DFT results

H interstitial near the nitrided SiO₂/4H-SiC interface on the polar faces (in amorphous SiO₂, 0.2 Å from interface 2 (nitrided SiO₂ on C-face 4H-SiC(0001̄)), bonded to 1 N for q = +1 and 1 C for q = -1) was studied in HSE06 (remark: one site in one model; a metastable level; includes a wider rearrangement of the stack; its rebonding leaves an atom further out short of a bond; this method missed its lab check), where its E_vert(0 → -1) − EV in 4H-SiC equals 2.06 eV, its relaxation energy after the vertical transition from charge 0 to -1 equals 0.56 eV and its mass-weighted distortion ΔQ (0/-1) equals 3.1 amu^½ Å.

an interstitial C defect in the near-interface region of an Al₂O₃/4H-SiC(0001) stack (d = 0.5 Å into a-Al₂O₃, interface 2 (4H-SiC C face, (0001̄)), 1C+3Si bonded at charge +2, 2Al+1C+1Si bonded at charge -4) was studied in HSE06 (remark: one site in one model; the glass itself may hold the carrier; includes a wider rearrangement of the stack; involves a charge that breaks a bond of the interface's own; not converged with the cell's size; this method missed its lab check), where its E_vert(-2 → -3) − EV in 4H-SiC equals 3.64 eV, its relaxation energy after the vertical transition from charge -2 to -3 equals 0.77 eV, its E_vert(-3 → -2) − EV in 4H-SiC equals 2.06 eV, its relaxation energy after the vertical transition from charge -3 to -2 equals 0.81 eV and its mass-weighted distortion ΔQ (-2/-3) equals 1.5 amu^½ Å.